Computed values

- ordered Cd0.5Zn0.5ClBr [Cm], +2% biaxial strain in the (100) plane: PBE+D3(BJ) (remark: doubtful) hole conductivity effective mass (directional harmonic mean) 1.423 m_0
- InBAl2As4 [Pm]: rev-vdW-DF2 hole conductivity effective mass (directional harmonic mean) 0.169 m_0
- ZrCoP [F-43m]: DFT-LDA hole conductivity effective mass (directional harmonic mean) 1.197 m_0, arithmetic mean of the Voigt and Reuss shear moduli 95.83 GPa, Hill-averaged Young's modulus 247.0 GPa, stiffness matrix element C11 340.6 GPa, stiffness matrix element C12 121.8 GPa
- Ga5AlAs6 [P3m1], +1.2% biaxial strain in the (0001) plane: DFT (PBEsol) hole conductivity effective mass (directional harmonic mean) 0.070 m_0, strain energy 3.023 meV/atom, mean biaxial stress (tension positive) 1.855 GPa
- Al3P2As [Imm2]: PBEsol+D3 hole conductivity effective mass (directional harmonic mean) 0.304 m_0, arithmetic mean of the Voigt and Reuss shear moduli 43.07 GPa, Hill-averaged Young's modulus 110.0 GPa, Poisson's ratio from the Hill-averaged bulk and shear moduli 0.277, estimated Vickers hardness (empirical correlation) 6.503 GPa
- ordered W0.25Mo0.75S2 [P6_3/mmc]: rev-vdW-DF2 hole conductivity effective mass (directional harmonic mean) 0.738 m_0, arithmetic mean of the Voigt and Reuss shear moduli 42.88 GPa, Hill-averaged Young's modulus 105.0 GPa, maximum phonon frequency at Γ (simulation cell) 462.2 cm-1, ΔE vs. Pmm2 order -0.385 meV/atom, Poisson's ratio from the Hill-averaged bulk and shear moduli 0.224
- Cd4MgSe5 [I-4m2]: DFT (PBEsol) hole conductivity effective mass (directional harmonic mean) 0.221 m_0, arithmetic mean of the Voigt and Reuss shear moduli 15.23 GPa, Hill-averaged Young's modulus 41.57 GPa, stiffness matrix element C11 77.00 GPa, stiffness matrix element C12 32.29 GPa
- SrFBr [P4/nmm], on the lattice of SrFCl: WC hole conductivity effective mass (directional harmonic mean) 0.965 m_0
- ordered Ge0.5Si0.5O2 [C2], at 12 GPa: PBE+D3(BJ) (remark: doubtful) hole conductivity effective mass (directional harmonic mean) 3.072 m_0
- BeMg3O4 [I-42m]: DFT (PBEsol) (remark: doubtful) hole conductivity effective mass (directional harmonic mean) 1.064 m_0
- GaInB2N4 [P2/m]: DFT (PBEsol) hole conductivity effective mass (directional harmonic mean) 0.697 m_0, arithmetic mean of the Voigt and Reuss shear moduli 42.41 GPa, Hill-averaged Young's modulus 116.7 GPa, Poisson's ratio from the Hill-averaged bulk and shear moduli 0.376, polycrystalline P-wave velocity 6.625 km s⁻¹
- ordered Sc0.5Al0.5N [R-3m], +1% biaxial strain in the (11-20) plane: vdW-DF-cx hole conductivity effective mass (directional harmonic mean) 0.490 m_0, strain energy 3.187 meV/atom, mean biaxial stress (tension positive) 5.107 GPa